Simulation summary

crystal, system, method, remark, result
amorphous SiO2 with 4.1 OH per nm², "reaction O-H* + HfCl4 → O-HfCl3* + HCl at a full inhibitor layer of bis(dimethylamino)dimethylsilane (bound by SiMe2(NMe2)2 + H* → SiC4H12N* + C2H7N; 2.1 per nm²), less one molecule per cell,, 1.45 nm² cell", ωB97M-V//r2SCAN+rVV10, not checked against measurements; one patch of a glass that a learned potential made; the reference layer relaxed to a lower form; the slab has a lower form, energy of the separated products relative to the separated reactants -0.74 eV
reaction Ru(EtCp)* → Ru* + (EtCp)* on Ru(10-15), -, optB88-vdW//rev-vdW-DF2, this method puts whole depositions too far uphill, reaction energy at infinite separation of the adsorbed species 0.40 eV
reaction MoHCp(CO)2* → MoH(CO)2* + (Cp)* on Mo(110), -, optB88-vdW//rev-vdW-DF2, this method puts whole depositions too far uphill, reaction energy at infinite separation of the adsorbed species 0.32 eV
bare (110) face of tungsten, "reaction aniline → C6H6N* + H* (by C-H scission), supercell area of 1.13 nm²", optB88-vdW//r2SCAN+rVV10, not checked against measurements, "reaction energy with the products still adsorbed, referenced to the separated reactants -2.97 eV"